Computed values

crystal	symmetry	functional	mean atomic volume [A^3/atom]
Hf2In3B2	P-6m2	r²SCAN	18.1
CoAlF6	Fm-3m	r²SCAN	12.7
Nb5Ta6Au3CaO30	R3	r²SCAN	12.4
Bi2O8Se2	C2/c	HSE06+D3	14.7
Hf10C6As5	P-6m2	r²SCAN	15.5
TiZnGa2	P4/mmm	BEEF-vdW	15.5
W3V2O14	R-3m	r2SCAN+U+rVV10	13.8
Ge2TaMoN5	P-6m2	r²SCAN	11.4
ZrZnAlGe	I-4m2	r²SCAN	17.2
ZnLi2GeSe2S2	Pmn21	r2SCAN+rVV10	21.3
Hf2LiN3	C2/m	r2SCANh	11.3
MgSc4As4Te	P4/nmm	r2SCAN+rVV10	21.5
PdSiSe3	Pnnm	r2SCAN+rVV10	23.7
Cu10Mn2Sb4S13	I-42m	HSE	20.0
Ta6B4C5	P-3m1	r²SCAN	10.4
Sm3Ge6N11	P4bm	r²SCAN	13.7